Computed values

r²SCAN with spin–orbit coupling run on tetragonal MgGa2SiAs4 (#121) finished: intrinsic electron or hole concentration at 600 K = 3.4e+14 per cm³, intrinsic electron or hole concentration at 900 K = 3.3e+16 per cm³
r²SCAN with spin–orbit coupling run on alpha-HgI2 finished: intrinsic electron or hole concentration at 600 K = 1.7e+14 per cm³, intrinsic electron or hole concentration at 900 K = 1.9e+16 per cm³
r²SCAN with spin–orbit coupling run on monoclinic Sr2ZnPN (#11) finished: intrinsic electron or hole concentration at 600 K = 1.2e+15 per cm³, intrinsic electron or hole concentration at 900 K = 1.1e+17 per cm³
HSE06 with spin–orbit coupling run on MgB2C2 (Cmce) finished: intrinsic electron or hole concentration at 900 K = 2.7e+15 per cm³
r²SCAN with spin–orbit coupling run on Tb3WB7 (Cmcm) (remark: The undoped crystal's own electrons and holes change the coefficient by 10 μV/K or more up to 10²¹ per cm³ at 300 K, up to 10²¹ at 600 K and up to 10²¹ at 900 K, and the second set's often at heavier doping and lower temperature too. Those values, of which some even have their sign reversed, hang on the overlap, and on giving electrons and holes the same relaxation time. r2SCAN can close a real gap. In the DFT code and without spin-orbit coupling, HSE06 gives these bands no gap) finished: intrinsic electron or hole concentration at 300 K = 2.4e+20 per cm³, intrinsic electron or hole concentration at 600 K = 4.7e+20 per cm³, intrinsic electron or hole concentration at 900 K = 7.8e+20 per cm³
HSE06 with spin–orbit coupling run on triclinic BaAu2GeSeS3 (#1) finished: intrinsic electron or hole concentration at 900 K = 4.7e+15 per cm³
r²SCAN with spin–orbit coupling run on Cu2HgSiSe3S (Cm) (remark: The undoped crystal's own electrons and holes change the coefficient by 10 μV/K or more up to 10¹⁹ per cm³ at 600 K and up to 10²⁰ at 900 K, and the second set's often at heavier doping and lower temperature too. Those values, of which some even have their sign reversed, hang on the gap, and on giving electrons and holes the same relaxation time. r2SCAN usually makes a gap too narrow. HSE06 gives these bands a gap of 1.05 eV) finished: intrinsic electron or hole concentration at 300 K = 5.9e+15 per cm³, intrinsic electron or hole concentration at 600 K = 6.9e+17 per cm³, intrinsic electron or hole concentration at 900 K = 5.2e+18 per cm³
r²SCAN with spin–orbit coupling run on monoclinic CdZn2Se3 (#9) finished: intrinsic electron or hole concentration at 900 K = 3.1e+15 per cm³